{"compound": "oxygen vacancy with incorporated nitrogen near the interface between amorphous Al2O3 and the amorphous InGa3Zn2O8 beneath it", "system": "within non-crystalline InGa3Zn2O8, 0.3 Å from interface no. 1", "method": "TASK", "remark": "one site in one model; one charge is only metastable; the glass itself may hold the carrier; the passivant doesn't stay bonded at the defect; a nearby site is lower; a lower state of another sort isn't counted; includes a wider rearrangement of the stack; an unsure charge correction; its depth differs with its charge; the same calculation in HSE06 missed its lab check", "transition level above valence band of amorphous InGa3Zn2O8 (+5/+4) [eV]": -0.37}